Calculated properties

Formula; Symmetry; System; Theory; Remark; Result
Al3Pd2; P-3m1; unsupported nanowire of diameter 1.25 nm with its axis along [0001], made, 40 atoms per unit cell, composition Al24Pd16, T = 300 K, transport along the wire axis; PBEsol + non-self-consistent spin-orbit coupling on rescaled r2SCAN geometries; not checked against measurements; "ballistic Landauer conductance at μ − EF = -0.2 eV 7.97 G₀; ballistic Landauer conductance at μ − EF = -0.1 eV 7.86 G₀; ballistic Landauer conductance at μ − EF = +0.1 eV 8.04 G₀; ballistic Landauer conductance at μ − EF = +0.2 eV 9.46 G₀"
CMo; P-6m2; Fe_{Mo} center; PBEsol on r2SCAN geometries; -; μ(Fe) 0 μB
(10-10) surface of wurtzite (P63mc) GaN; -; Δμ(H2O) = -1.5 eV vs. the isolated molecule at 0 K, lowest surface-energy termination found; r2SCAN+rVV10; this method missed its lab check; surface energy 1.03 J/m2
Cl-terminated Si(111) (one Cl per top-layer Si atom); -; "O atom (in O2Ru; bonded to Ru) of reacted RuO4 (split into ClO2Ru (with Cl from the slab, on Si) and 2 × O (on Si)), adsorbed at a surface density of 0.87 × 10¹⁴ per cm²"; r2SCAN on r2SCAN+rVV10 geometries; "other products may be lower; less sure, as electrons probably drifted into a level that the hole pulls down"; "Bader charge on core-ionised O, counting the hole's positive charge -0.38 e; gain in QTAIM electron population of the adsorbate due to the core hole (exaggerates the charge transfer) 0.78"
the reaction Rh(CH2CHCHCH2)* + O* → Rh* + CH2CHCH(CH2)O* on Rh(100); -; -; rev-vdW-DF2; an earlier saddle may be higher; "rhodium-carbon distance in the activated complex (bond being broken) 2.85 Å; length of the forming C-O bond in the transition state 2.00 Å; ν‡ (magnitude of the imaginary frequency, fixed slab) 384 cm-1; net atomic Bader charges summed over the adsorbate in the transition state -0.77 e; zero-point energy correction to the forward activation energy -0.05 eV"
amorphous phase of TeO2; -; reaction Te-O + H2O → Te-OH + H-O of one molecule with one Te-O bond, one scissile bond of 2.11 Å selected for a low-lying transition state, with 4 O around the target Te and 2 Te around the leaving O, whose other bond is at 125° to it; PBE0-D3(BJ) on r2SCAN+rVV10 geometries; "the same calculation in r2SCAN+rVV10 missed its lab check on reaction energies; a learned potential made the glass; other bonds change too"; product-state energy with the free molecule plus empty glass as the zero of energy (negative = more stable) 0.06 eV
interstitial O in amorphous Ga-Zn oxide (Ga:Zn = 5:1); -; at a site where it rests at charge 0 as a peroxide ion, with O bonded to Ga at 1.98 Å, Zn at 2.02 Å, and O bonded to Ga at 1.89 Å, Zn at 2.06 Å; HSE06; "a learned potential made the glass; not checked against measurements, and a related check on crystals missed; one site in one model; includes a lasting rearrangement of the glass"; E(0/-2) - E_VBM 1.82 eV
zinc-blende AlAs; F-43m; C on As's site next to a vacancy of As, charge 0, Cs symmetry; r2SCAN; the defect has a further local mode, which wasn't calculated; "average distance between the defect C and its 3 neighbouring Al atoms in a supercell of 64 lattice sites sampled at a single k-point 2.010 Å; total spin magnetic moment 0 μB"
Mg diffusion along the Σ5 (310)[001] symmetric tilt grain boundary in fcc Cu; -; -; RPBE; the same calculation in r2SCAN missed its lab check; "energy of substitutional Mg relative to the lowest-energy Mg configuration there 0.00 eV; energy difference between the substitutional Mg–vacancy pair on Cu sites and the most stable state of Mg there 0.42 eV; E(Mg interstitial or interstitialcy) − E(most stable Mg state there) 0.22 eV"
interfacial F in the Ru(0001)/N-TiN(111) coincidence interface (N-terminated TiN); -; solute at an Ru site, 1.2 Å from the interface plane, 1.01 nm² of interface per solute atom, matching 16:13 surface unit cells, rotated 13.9°, TiN at 0.3% and 0.3% strain; r2SCAN; "not checked against measurements; an idealized interface, with no sites tried inside the TiN"; segregation energy relative to a substitutional site in bulk Ru (negative = favorable segregation) -1.85 eV
gaseous AlI3; -; name: aluminium triiodide; binary-encounter-Bethe (BEB) theory on G0W0 levels//ωB97X-D3(BJ); not checked against measurements; "total ionization cross section at an incident electron energy of 70 eV 18.7 Å²; total ionization cross section at an incident electron energy of 100 eV 16.9 Å²; total ionization cross section at an incident electron energy of 200 eV 12.1 Å²; total ionization cross section at an incident electron energy of 500 eV 6.53 Å²; total ionization cross section at an incident electron energy of 1000 eV 3.83 Å²"
zinc-blende ZnS; F-43m; S on Zn's site, in its lowest form at each charge; DD-r2SCAN; not checked against measurements; "lowest principal value of the force dipole tensor at defect charge q = +1, Fermi level at the top of the valence band (positive when it dilates the crystal) 2.2 eV; elastic dipole tensor, middle principal component, q = +1, EF at VBM, positive if the defect expands the lattice 10.1 eV; P1 in the +1 charge state for EF = Ev (elastic dipole principal values ordered P1 ≥ P2 ≥ P3, positive for dilatation of the crystal) 11.0 eV"